{"compound": "Ti5WCo4", "space_group": "P4/mmm", "system": "(110) surface, 6.4 Å film", "method": "SevenNet-l3i5 (machine-learned potential)", "surface formation energy [J/m^2]": 1.7}
{"compound": "InMg2Ru", "space_group": "P63/mmc", "method": "rMS-RPBEl", "ΔHf [eV atom⁻¹]": 0.0}